Computed values

crystal  symmetry  functional  result
Pt3CuAu2  P-3m1  DFT (r2SCAN)  interband part of Im ε(ω) at a photon energy of 0.5 eV 56; interband part of Im ε(ω) at a photon energy of 0.75 eV 50; interband part of Im ε(ω) at a photon energy of 1 eV 34; interband part of Im ε(ω) at a photon energy of 1.25 eV 26; interband part of Im ε(ω) at a photon energy of 1.5 eV 22; interband part of Im ε(ω) at a photon energy of 2 eV 18
Hf3IrSi3  C2/m  DFT (r2SCAN)  interband part of Im ε(ω) at a photon energy of 3 eV 16; interband part of Im ε(ω) at a photon energy of 5 eV 11
Chevrel phase Mo6HoSe8  -  DFT (r2SCAN)  interband part of Im ε(ω) at a photon energy of 3 eV 13; interband part of Im ε(ω) at a photon energy of 5 eV 13
Pt2RhRuLa6  R3  DFT (r2SCAN)  interband part of Im ε(ω) at a photon energy of 0.5 eV 50; interband part of Im ε(ω) at a photon energy of 0.75 eV 38; interband part of Im ε(ω) at a photon energy of 1 eV 33; interband part of Im ε(ω) at a photon energy of 1.25 eV 30; interband part of Im ε(ω) at a photon energy of 1.5 eV 24; interband part of Im ε(ω) at a photon energy of 2 eV 16
Ga5Cu3Ca2  Ibam  DFT (r2SCAN)  interband part of Im ε(ω) at a photon energy of 3 eV 7.6; interband part of Im ε(ω) at a photon energy of 5 eV 5.9
Ru4Ta3Sc  Pmmm  DFT (r2SCAN)  interband part of Im ε(ω) at a photon energy of 3 eV 25; interband part of Im ε(ω) at a photon energy of 5 eV 16
AlPbTeO6  P-31c  DFT (r2SCAN)  interband part of Im ε(ω) at a photon energy of 3 eV 3.6; interband part of Im ε(ω) at a photon energy of 5 eV 0.50
In3Mg5  Cmmm  DFT (r2SCAN)  interband part of Im ε(ω) at a photon energy of 3 eV 6.2; interband part of Im ε(ω) at a photon energy of 5 eV 1.0
Ir3Rh3Zr2  Pmmm  DFT (r2SCAN)  interband part of Im ε(ω) at a photon energy of 3 eV 21; interband part of Im ε(ω) at a photon energy of 5 eV 12
CuPt9Hf2  P4/mmm  DFT (r2SCAN)  interband part of Im ε(ω) at a photon energy of 3 eV 16; interband part of Im ε(ω) at a photon energy of 5 eV 10
SrCaCuGeSi2  Fmmm  DFT (r2SCAN)  interband part of Im ε(ω) at a photon energy of 3 eV 13; interband part of Im ε(ω) at a photon energy of 5 eV 7.0
SrCu2Sb2  C2/m  DFT (r2SCAN)  interband part of Im ε(ω) at a photon energy of 0.5 eV 22; interband part of Im ε(ω) at a photon energy of 0.75 eV 20; interband part of Im ε(ω) at a photon energy of 1 eV 19; interband part of Im ε(ω) at a photon energy of 1.25 eV 19; interband part of Im ε(ω) at a photon energy of 1.5 eV 19; interband part of Im ε(ω) at a photon energy of 2 eV 20
NdNi2P2  I4/mmm  DFT (r2SCAN)  interband part of Im ε(ω) at a photon energy of 3 eV 10; interband part of Im ε(ω) at a photon energy of 5 eV 9.1
Sc8PSe3S4  R-3m  DFT (r2SCAN)  interband part of Im ε(ω) at a photon energy of 0.5 eV 51; interband part of Im ε(ω) at a photon energy of 0.75 eV 35; interband part of Im ε(ω) at a photon energy of 1 eV 18; interband part of Im ε(ω) at a photon energy of 1.25 eV 10; interband part of Im ε(ω) at a photon energy of 1.5 eV 8.4; interband part of Im ε(ω) at a photon energy of 2 eV 4.2
WRh3Ir2  Pmmn  DFT (r2SCAN)  interband part of Im ε(ω) at a photon energy of 3 eV 25; interband part of Im ε(ω) at a photon energy of 5 eV 10
Ta3Mg5N8  R-3m  DFT (r2SCAN)  interband part of Im ε(ω) at a photon energy of 3 eV 4.3; interband part of Im ε(ω) at a photon energy of 5 eV 4.1
ordered NiSb0.5As0.5  Pbcm  DFT (r2SCAN)  interband part of Im ε(ω) at a photon energy of 0.5 eV 61; interband part of Im ε(ω) at a photon energy of 0.75 eV 40; interband part of Im ε(ω) at a photon energy of 1 eV 33; interband part of Im ε(ω) at a photon energy of 1.25 eV 27; interband part of Im ε(ω) at a photon energy of 1.5 eV 23; interband part of Im ε(ω) at a photon energy of 2 eV 13
Ca6Pd5Ag  Cmmm  DFT (r2SCAN)  interband part of Im ε(ω) at a photon energy of 0.5 eV 20; interband part of Im ε(ω) at a photon energy of 0.75 eV 36; interband part of Im ε(ω) at a photon energy of 1 eV 65; interband part of Im ε(ω) at a photon energy of 1.25 eV 42; interband part of Im ε(ω) at a photon energy of 1.5 eV 18; interband part of Im ε(ω) at a photon energy of 2 eV 6.3
TiScSi  P-62m  DFT (r2SCAN)  interband part of Im ε(ω) at a photon energy of 3 eV 12; interband part of Im ε(ω) at a photon energy of 5 eV 6.7
TlPd5Se  P4/mmm  DFT (r2SCAN)  interband part of Im ε(ω) at a photon energy of 3 eV 10; interband part of Im ε(ω) at a photon energy of 5 eV 5.6
AlCo3  Fm-3m  DFT (r2SCAN)  interband part of Im ε(ω) at a photon energy of 3 eV 9.7; interband part of Im ε(ω) at a photon energy of 5 eV 6.4
Sn3AgPt4La2  P-4m2  DFT (r2SCAN)  interband part of Im ε(ω) at a photon energy of 0.5 eV 59; interband part of Im ε(ω) at a photon energy of 0.75 eV 44; interband part of Im ε(ω) at a photon energy of 1 eV 26; interband part of Im ε(ω) at a photon energy of 1.25 eV 20; interband part of Im ε(ω) at a photon energy of 1.5 eV 15; interband part of Im ε(ω) at a photon energy of 2 eV 15
Rh8HfSb2  Immm  DFT (r2SCAN)  interband part of Im ε(ω) at a photon energy of 0.5 eV 90; interband part of Im ε(ω) at a photon energy of 0.75 eV 69; interband part of Im ε(ω) at a photon energy of 1 eV 61; interband part of Im ε(ω) at a photon energy of 1.25 eV 49; interband part of Im ε(ω) at a photon energy of 1.5 eV 40; interband part of Im ε(ω) at a photon energy of 2 eV 28
Bi2InAg  P4/mmm  r2SCAN+rVV10  interband part of Im ε(ω) at a photon energy of 0.5 eV 79; interband part of Im ε(ω) at a photon energy of 0.75 eV 59; interband part of Im ε(ω) at a photon energy of 1 eV 42; interband part of Im ε(ω) at a photon energy of 1.25 eV 46; interband part of Im ε(ω) at a photon energy of 1.5 eV 28; interband part of Im ε(ω) at a photon energy of 2 eV 29